First-principles data

A neutral Se interstitial in Se in P3121 (27-atom cell, from the pure elements) was studied in PET-OMAD-S+D3(BJ) (machine-learned potential), where its defect formation enthalpy ΔH<sub>f</sub> equals 2.27 eV.
Within GGA-PBEsol, the neutral H interstitial (H<sub>i</sub>) in Pb<sub>2</sub>TiNbO<sub>6</sub> in P4/mmm (supercell size: 30 atoms, reference: pure elements) is found to have a defect formation enthalpy ΔH<sub>f</sub> of 1.14 eV.
A neutral W vacancy in TaWS4 in P-3m1 (36-atom cell, from the pure elements) was studied in LAK (remark: doubtful: it includes the strain energy of another functional's geometry), where its defect formation enthalpy ΔH<sub>f</sub> equals 5.44 eV.
A neutral missing N atom (v<sub>N</sub>) in TiN in P6<sub>3</sub>/mmc (36-atom supercell, N-rich conditions) was studied in PET-OMat-S (machine-learned potential), where its defect formation enthalpy ΔH<sub>f</sub> equals 2.80 eV.
Within GGA-PBE, a neutral missing Pt atom (v<sub>Pt</sub>) in PtSiS in P2<sub>1</sub>3 (supercell size: 24 atoms, reference: pure elements) is found to have a defect formation enthalpy ΔH<sub>f</sub> of 4.34 eV.
Within GGA-PBE, a neutral missing Zn atom (v<sub>Zn</sub>) (site 2 of 2) in MgZn<sub>2</sub>O<sub>3</sub> in P31m (supercell size: 36 atoms, reference: pure elements) (remark: doubtful: it includes the strain energy of another functional's geometry) is found to have a defect formation enthalpy ΔH<sub>f</sub> of 6.15 eV.
A neutral missing Hf atom (v<sub>Hf</sub>) in HfMoC in Pnma (supercell size: 24 atoms, reference: pure elements) was studied in MACE-MPA-0 (machine-learned potential), where its defect formation enthalpy ΔH<sub>f</sub> equals 3.80 eV.
Within LAK, a neutral missing Pd atom (v<sub>Pd</sub>) in Heusler LiPd<sub>2</sub>Ge (supercell size: 32 atoms, reference: pure elements) (remark: doubtful: it includes the strain energy of another functional's geometry) is found to have a defect formation enthalpy ΔH<sub>f</sub> of 0.48 eV.
A neutral missing Te atom (v<sub>Te</sub>) (site 2 of 2) in Mg<sub>5</sub>Se<sub>2</sub>Te<sub>3</sub> in C2/m (supercell size: 40 atoms, reference: pure elements) was studied in GGA-PBE, where its defect formation enthalpy ΔH<sub>f</sub> equals 2.82 eV.
Within GGA-PBEsol, the neutral H interstitial (H<sub>i</sub>) in β-Si<sub>3</sub>N<sub>4</sub> (28-atom supercell, Si-rich conditions) (remark: doubtful: it includes the strain energy of another functional's geometry) is found to have a defect formation enthalpy ΔH<sub>f</sub> of 3.26 eV.
Neutral interstitial Pt (Pt<sub>i</sub>) in Pt<sub>3</sub>Ga<sub>7</sub> in Im-3m (40-atom supercell, Pt-rich conditions) was studied in r²SCAN, where its defect formation enthalpy ΔH<sub>f</sub> equals 0.84 eV.
Within SevenNet-l3i5+D3(BJ) (machine-learned potential), a neutral missing Si atom (v<sub>Si</sub>) in In<sub>2</sub>Si<sub>2</sub>O<sub>7</sub> in C2/m (supercell size: 33 atoms, reference: pure elements) is found to have a defect formation enthalpy ΔH<sub>f</sub> of 15.00 eV.
A neutral missing O atom (v<sub>O</sub>) (next to 3 Ga and 1 Sc) in Sc<sub>2</sub>InGaO<sub>6</sub> in P-3m1 (supercell size: 30 atoms, reference: pure elements) was studied in GGA-PBE (remark: doubtful: it includes the strain energy of another functional's geometry), where its defect formation enthalpy ΔH<sub>f</sub> equals 3.88 eV.
Within r2SCAN+D3(BJ), the neutral H interstitial (H<sub>i</sub>) in Li<sub>2</sub>Ca in Fd-3m (24-atom supercell, Li-rich conditions) (remark: doubtful: it includes the strain energy of another functional's geometry) is found to have a defect formation enthalpy ΔH<sub>f</sub> of -0.63 eV.
Within SevenNet-0 (machine-learned potential), a neutral missing Cd atom (v<sub>Cd</sub>) in cubic spinel CdIn<sub>2</sub>O<sub>4</sub> (supercell size: 28 atoms, reference: pure elements) is found to have a defect formation enthalpy ΔH<sub>f</sub> of 5.01 eV.
Within r²SCAN, a neutral missing Ta atom (v<sub>Ta</sub>) (12-fold site) in Ta<sub>3</sub>B<sub>2</sub> in P4/mbm (30-atom supercell, B-rich conditions) (remark: doubtful: it includes the strain energy of another functional's geometry) is found to have a defect formation enthalpy ΔH<sub>f</sub> of 2.31 eV.
A neutral missing Ti atom (v<sub>Ti</sub>) in HfTiRuN<sub>3</sub> in P3m1 (supercell size: 24 atoms, reference: pure elements) was studied in PET-OMAD-S (machine-learned potential), where its defect formation enthalpy ΔH<sub>f</sub> equals 2.55 eV.
A neutral missing O atom (v<sub>O</sub>) in CaSO<sub>4</sub> in F-43m (supercell size: 24 atoms, reference: pure elements) was studied in LDA (remark: doubtful: it includes the strain energy of another functional's geometry), where its defect formation enthalpy ΔH<sub>f</sub> equals 3.61 eV.
A neutral missing Ti atom (v<sub>Ti</sub>) in TiTaSi<sub>2</sub> in P-6m2 (supercell size: 36 atoms, reference: pure elements) was studied in r²SCAN, where its defect formation enthalpy ΔH<sub>f</sub> equals 2.99 eV.
Neutral interstitial Ag (Ag<sub>i</sub>) in Ag<sub>3</sub>As in P6<sub>3</sub>/mmc (24-atom supercell, Ag-rich conditions) was studied in GGA-PBE, where its defect formation enthalpy ΔH<sub>f</sub> equals 1.23 eV.
A neutral Si vacancy (site 1 of 2) in GeSi2N4 in Cc (28-atom cell, from the pure elements) was studied in r²SCAN (remark: doubtful: it includes the strain energy of another functional's geometry), where its defect formation enthalpy ΔH<sub>f</sub> equals 10.05 eV.
A neutral missing O atom (v<sub>O</sub>) (site 4 of 4) in HfSn<sub>2</sub>SiO<sub>8</sub> in Cmm2 (supercell size: 24 atoms, reference: pure elements) was studied in GGA-PBEsol, where its defect formation enthalpy ΔH<sub>f</sub> equals 4.26 eV.
A neutral missing P atom (v<sub>P</sub>) (next to 1 Al and 3 Ga) in GaAlP<sub>2</sub> in Pmn2<sub>1</sub> (biaxially strained by +1.5% in the (001) plane, supercell of 32 atoms, pure-element chemical potentials) was studied in r²SCAN (remark: doubtful: it includes the strain energy of another functional's geometry), where its defect formation enthalpy ΔH<sub>f</sub> equals 4.18 eV.
Within r2SCAN+SOC, a neutral H interstitial in PtTl2 in I4/mcm (24-atom cell, Tl-rich) (remark: doubtful: it includes the strain energy of another functional's geometry) is found to have a defect formation enthalpy ΔH<sub>f</sub> of 0.41 eV.
Within PET-OMAD-S (machine-learned potential), neutral Nb on the Ti site (Nb<sub>Ti</sub>) in TiNbSi<sub>4</sub> in Amm2 (supercell size: 30 atoms, reference: pure elements) is found to have a defect formation enthalpy ΔH<sub>f</sub> of 0.45 eV.
Within GGA-PBE, a neutral missing P atom (v<sub>P</sub>) (next to 1 Al and 3 In) in AlIn<sub>5</sub>P<sub>2</sub>As<sub>3</sub>Sb in P1 (supercell size: 36 atoms, reference: pure elements) (remark: doubtful) is found to have a defect formation enthalpy ΔH<sub>f</sub> of 2.43 eV.
Within MACE-MPA-0 (machine-learned potential), neutral Ta on the Nb site (Ta<sub>Nb</sub>) (site 3 of 3) in TaNbN<sub>2</sub> in P-6 (supercell size: 36 atoms, reference: pure elements) is found to have a defect formation enthalpy ΔH<sub>f</sub> of -0.22 eV.
Within LAK, a neutral missing Ir atom (v<sub>Ir</sub>) in IrPdGe in P4/nmm (supercell size: 24 atoms, reference: pure elements) (remark: doubtful: it includes the strain energy of another functional's geometry) is found to have a defect formation enthalpy ΔH<sub>f</sub> of 0.36 eV.
Neutral Zn on the Hg site (Zn<sub>Hg</sub>) in HgZn<sub>3</sub>Se<sub>2</sub>Te<sub>2</sub> in Pmm2 (supercell size: 32 atoms, reference: pure elements) was studied in SCAN (remark: doubtful: it includes the strain energy of another functional's geometry), where its defect formation enthalpy ΔH<sub>f</sub> equals -0.93 eV.
Within GGA-PBE, neutral Sb on the B site (Sb<sub>B</sub>) in GaBSb<sub>2</sub> in R3m (supercell size: 28 atoms, reference: pure elements) (remark: doubtful: it includes the strain energy of another functional's geometry) is found to have a defect formation enthalpy ΔH<sub>f</sub> of 0.98 eV.
A neutral missing Si atom (v<sub>Si</sub>) in SnGeSi<sub>2</sub>O<sub>8</sub> in Cmmm (supercell size: 24 atoms, reference: pure elements) was studied in PW91, where its defect formation enthalpy ΔH<sub>f</sub> equals 13.05 eV.
Within r²SCAN, neutral Si on the Ge site (Si<sub>Ge</sub>) (site 1 of 2) in Ge<sub>2</sub>SnSiO<sub>8</sub> in P1 (supercell size: 36 atoms, reference: pure elements) is found to have a defect formation enthalpy ΔH<sub>f</sub> of -3.74 eV.